Simulation summary

compound, symmetry, theory, result, observed
In2Al3B3N8, No. 6, r²SCANh, theoretical band gap 3.11 eV, -
PZT 50/50 (Pb2ZrTiO6), No. 25, GGA-PBE, formation energy -2.39 eV per atom, -
tin selenide (SnSe), No. 139, rev-vdW-DF2, density 6.029 g/cm³; mean distance to the nearest neighbour 3.003 Å; lattice constant a 4.248 Å; lattice constant c 6.035 Å; mean distance from the Se site to its 4 nearest neighbours 3.004 Å, "SnSe (orthorhombic, Pnma): density = 6.18 g/cm³"
VBGe2, No. 156, r²SCAN, volume 15.2 Å³ per atom, -